{"formula": "amorphous Ga–Sb–Te–Se (17 at.% Ga, 15 at.% Sb, 62 at.% Te and 6 at.% Se)", "xc": "r2SCAN+rVV10", "remark": "a learned potential made the glass", "⟨Z*⟩ of Ga [e]": 2.43, "⟨Z*⟩ of Sb [e]": 3.11, "⟨Z*⟩ of Se [e]": -2.43, "⟨Z*⟩ of Te [e]": -1.19}
{"formula": "amorphous silicon boron oxynitride (Si0.8B0.2O0.438N0.975)", "xc": "r2SCAN+rVV10", "remark": "a learned potential made the glass", "⟨Z*⟩ of B [e]": 2.12, "⟨Z*⟩ of N [e]": -2.26, "⟨Z*⟩ of O [e]": -1.88, "⟨Z*⟩ of Si [e]": 3.27}
{"formula": "amorphous In0.35Zn0.25Ge0.21Sn0.19Ox", "xc": "r2SCAN+rVV10", "remark": "a learned potential made the glass", "⟨Z*⟩ of Ge [e]": 3.44, "⟨Z*⟩ of In [e]": 3.29, "⟨Z*⟩ of O [e]": -2.02, "⟨Z*⟩ of Sn [e]": 4.00, "⟨Z*⟩ of Zn [e]": 2.18}
{"formula": "amorphous Si60Ca30Al10 oxide", "xc": "r2SCAN+rVV10", "remark": "a learned potential made the glass", "⟨Z*⟩ of Al [e]": 2.67, "⟨Z*⟩ of Ca [e]": 2.35, "⟨Z*⟩ of O [e]": -1.71, "⟨Z*⟩ of Si [e]": 3.10}
{"formula": "amorphous Ge26Te39Se35", "xc": "r2SCAN+rVV10", "remark": "a learned potential made the glass", "⟨Z*⟩ of Ge [e]": 2.39, "⟨Z*⟩ of Se [e]": -1.41, "⟨Z*⟩ of Te [e]": -0.30}
{"formula": "amorphous Hf70La23Al7 oxynitride with 43% N", "xc": "r2SCAN+rVV10", "remark": "a learned potential made the glass", "⟨Z*⟩ of Al [e]": 2.81, "⟨Z*⟩ of Hf [e]": 4.66, "⟨Z*⟩ of La [e]": 4.24, "⟨Z*⟩ of N [e]": -3.23, "⟨Z*⟩ of O [e]": -2.67}
{"formula": "amorphous AlMgOx (Al:Mg = 76:24)", "xc": "r2SCAN+rVV10", "remark": "a learned potential made the glass", "⟨Z*⟩ of Al [e]": 2.68, "⟨Z*⟩ of Mg [e]": 2.02, "⟨Z*⟩ of O [e]": -1.82}
{"formula": "amorphous Si–Se (11 at.% Si and 89 at.% Se)", "xc": "r2SCAN+rVV10", "remark": "a learned potential made the glass", "⟨Z*⟩ of Se [e]": -0.28, "⟨Z*⟩ of Si [e]": 2.28}
{"formula": "amorphous TaHfSiOx (Ta:Hf:Si = 80:13:7)", "xc": "r2SCAN+rVV10", "remark": "a learned potential made the glass", "⟨Z*⟩ of Hf [e]": 5.54, "⟨Z*⟩ of O [e]": -2.42, "⟨Z*⟩ of Si [e]": 4.01, "⟨Z*⟩ of Ta [e]": 6.02}
{"formula": "amorphous SiLaOx (Si:La = 78:22)", "xc": "r2SCAN+rVV10", "remark": "a learned potential made the glass", "⟨Z*⟩ of La [e]": 3.87, "⟨Z*⟩ of O [e]": -1.80, "⟨Z*⟩ of Si [e]": 3.27}
{"formula": "amorphous Si69Ca31 oxide", "xc": "r2SCAN+rVV10", "remark": "a learned potential made the glass", "⟨Z*⟩ of Ca [e]": 2.31, "⟨Z*⟩ of O [e]": -1.71, "⟨Z*⟩ of Si [e]": 3.14}
{"formula": "amorphous Al54La46 oxynitride with 5% N", "xc": "r2SCAN+rVV10", "remark": "a learned potential made the glass", "⟨Z*⟩ of Al [e]": 2.61, "⟨Z*⟩ of La [e]": 3.97, "⟨Z*⟩ of N [e]": -2.50, "⟨Z*⟩ of O [e]": -2.20}